Simulation summary

Formula	Space group	Functional	Result
Au2MgZr	P4/mmm	DFT-r2SCAN	magnetisation 0.11 T; spin polarisation at Fermi level 23 %
Au2CuTi	Pmmn	DFT-r2SCAN	states at Fermi level with spin-orbit coupling 0.56 per eV per atom